Simulation summary

Calculations on Ag2HgSiSeTe3 (Cm) with DFT (PBEsol) (remark: doubtful: it relaxed to a cell whose proportions differ from the given one's by over 8%) yield a calculated energy band gap of 0.11 eV.

Calculations on neutral helium in an interstitial position (He_{i}) in NiAu4Ag intermetallic (#123) (24-atom cell, from the pure elements) with r²SCAN+rVV10 yield an E_form of 3.66 eV.

Calculations on the (010) surface plane of CrIr5 intermetallic (#65) (5.7 Å film) with DFT (PBEsol) yield a workfunction of 5.31 eV.

Calculations on the (001) surface of Ti4Mo3 (C2/m) (10.4 Å film) with HSEsol yield a calculated energy band gap of 0.00 eV.

Calculations on AuAlClBr3 (#1) with rVV10 yield a bulk modulus K of 12 GPa.

With hybrid DFT (HSE06), we obtain for BaIr2PdGa4 intermetallic (#166) (remark: doubtful: it includes the strain energy of another functional's geometry) a ΔE_f of -0.61 eV/atom.

Calculations on Pb2CdSeTe2 (#156) with hybrid DFT (HSE06) yield a calculated energy band gap of 0.72 eV.

With DFT (PBEsol), we obtain for substitutional vanadium on the silicon site (site 1 of 3) in GeSi5C5Sn (#143) (1 in 15) a substitutional energy of 1.76 eV.

With DFT (PBEsol), we obtain for the (10-10) surface of Pd6SnSb2 (P-62m) (12.9 Å film) a surface formation energy of 1.19 J/m2.

With SG4, we obtain for substitutional hafnium on the niobium site (Hf_{Nb}) (site 3 of 3) in TaNb5Mo6 intermetallic (#12) (1 in 10) a mean density of states in a window of roughly ±0.4 eV centred on E_F of 0.807 states/eV per atom.

Calculations on a neutral vacant hafnium site (Vac_{Hf}) in HfFeIn5 intermetallic (#47) (28-atom cell) with DFT (r2SCAN) yield an average outward breathing displacement of the defect's nearest neighbours of -0.051 angstrom and a maximum host-atom displacement of 0.056 angstrom.

With PET-OMat-S (machine-learned potential), we obtain for the (100) surface plane of Ag2Al intermetallic (#12) (19.8 Å film) a surface formation energy of 0.87 J/m2.